Simulation summary

amorphous HfO2 with 6.7 OH per 100 Å² of surface, reaction [C2H5O]* + Hf(MeCp)2Me(OMe) → Me* + [C2H5O]Hf(MeCp)2(OMe) (Hf(MeCp)2Me(OMe) = methoxo(methyl)bis(methylcyclopentadienyl)hafnium) at a full inhibitor layer of ethanol (bound by EtOH + OH* → C2H5O* + H2O; 5.9 per nm²), less one molecule per cell,, 1.19 nm² cell, gas at 10 Pa / transition-state theory on optB88-vdW//r²SCAN+rVV10 (remark: not checked against measurements; from a constrained structure, not a true saddle; one patch of a glass that a learned potential made; with estimated vibrations) / log10 of net reaction events per site per second at 150 °C, disregarding competing reactions -25.3 / log10 of net reaction events per site per second at 250 °C, disregarding competing reactions -21.2 / log10 of net reaction events per site per second at 350 °C, disregarding competing reactions -18.5
bare W(110) surface, reaction Hf(NMe2)4 → Hf(NMe2)3* + NMe2* (Hf(NMe2)4 = tetrakis(dimethylamido)hafnium) at a full inhibitor layer of CF3C2H4SH (bound by CF3C2H4SH → C3H4SF3* + ½ H2; 6.1 per nm²), less one molecule per cell,, 1.48 nm² cell / rev-vdW-DF2//r²SCAN+rVV10 (remark: not checked against measurements; a surface atom is drawn up, over an unknown barrier; from a constrained structure, not a true saddle; the reference layer relaxed to a lower form) / ETS relative to the separated reactants 4.86 eV / activation barrier relative to the adsorbed state 5.35 eV / shift of the transition-state energy by the inhibitor, inhibited less uninhibited surface, each at its best site 7.86 eV
amorphous SiO2 with 4.1 OH per nm², reaction CCTBA → Co2(CO)5(C6H10)* + CO (CCTBA = dicobalt hexacarbonyl tert-butylacetylene) at a full inhibitor layer of (dimethylamino)trimethylsilane (bound by SiMe3(NMe2) + H* → SiC3H9* + C2H7N; 2.8 per nm²), less one molecule per cell,, 1.45 nm² cell, gas at 10 Pa / transition-state theory on rev-vdW-DF2//r²SCAN+rVV10 (remark: not checked against measurements; from a constrained structure, not a true saddle; one patch of a glass that a learned potential made; the slab has a lower form; with estimated vibrations) / activation energy of the reaction from the adsorbed state, from the local Arrhenius slope at 250 °C 1.54 eV / base-10 logarithm of the unimolecular rate constant from the adsorbed state in s⁻¹ at 250 °C -0.3 / log10 of the rate constant of the reverse reaction in s⁻¹ at 250 °C 11.7 / log10 of the reaction probability at 250 °C -12.7
TiN (100), bare, tris(cyclopentadienyl)lanthanum adsorbed on a full inhibitor layer of butanethiol (bound by BuSH → C4H9S* + ½ H2; 5.6 per nm²), less one molecule per cell,, 1.78 nm² cell, gas at 10 Pa / transition-state theory on r²SCAN+rVV10 (remark: not checked against measurements; the reference layer relaxed to a lower form; with estimated vibrations) / base-10 logarithm of the equilibrium fractional coverage of the intact adsorbate at 250 °C, without reactions -5.2